Computed values

orthorhombic PtSi(001) surface (space group #62), 6.0 Å thick film by GGA-PBEsol (remark: doubtful: it includes the strain energy of another functional's geometry) => γ_surf 1.82 J m-2
Al₂NP(112̄0) surface (space group #156), 3.5 Å thick film by PET-OMAD-S (machine-learned potential) => γ_surf 0.50 J m-2
NaTh₃(111) surface (space group #221), 14.3 Å thick film by DFT-LDA (remark: doubtful: it includes the strain energy of another functional's geometry) => γ_surf 0.97 J m-2
WMoSi₄(100) surface (space group #12), 7.8 Å thick film by MACE-MPA-0 (machine-learned potential) => γ_surf 2.31 J m-2
TiGeO₄(010) surface (space group #65), 9.8 Å thick film by LAK (remark: doubtful: it includes the strain energy of another functional's geometry) => γ_surf 1.36 J m-2
ZrTi₂N₃(001) surface (space group #71), 13.9 Å thick film by GGA-PBE => γ_surf 2.70 J m-2
MnCo₂(0001) surface (space group #164), 17.9 Å thick film by MEAM (force field) => γ_surf 1.79 J m-2
ZnGeN₂(112̄0) surface (space group #156), 4.8 Å thick film by SevenNet-l3i5 (machine-learned potential) => γ_surf 1.18 J m-2